{"compound": "VSbO₅", "space_group": "P2₁/m", "method": "r2SCAN+rVV10", "bulk modulus [GPa]": 68}